First-principles data

With DFT (LDA), we obtain for the perovskite polymorph of GdScO3 (coherently strained (001) film, biaxial ε∥ = -2%, P21/m symmetry) (remark: not checked against measurements) a strain energy relative to the stress-free cell of 48.1 meV per formula unit and a mean in-plane stress (positive if tensile) of -6.6 GPa.

Calculations on a perovskite cell of 4 SrTiO3 units with co-substitution of 1 Sr by La and 1 Ti by Al (lowest arrangement found, (110) film at -2% biaxial strain, space group Pm) with r2SCAN+rVV10 (remark: not checked against measurements; for one orientation of the dopants; its symmetry isn't settled) yield a strain energy relative to the stress-free cell of 69.2 meV per formula unit and a mean in-plane stress (positive if tensile) of -8.5 GPa.

With r2SCAN+rVV10, we obtain for the perovskite polymorph of SrHfO3 (film orientation (001), biaxial strain 0%, space group Pnma (No. 62)) (remark: not checked against measurements) a strain energy relative to the stress-free cell of 0.1 meV per formula unit and a mean in-plane stress (positive if tensile) of 0.1 GPa.

Calculations on anatase TiO2 ((100) film at -0.5% biaxial strain, space group Imma) with r2SCAN+rVV10 (remark: not checked against measurements) yield a strain energy relative to the stress-free cell of 1.6 meV per formula unit and a mean in-plane stress (positive if tensile) of -1.6 GPa.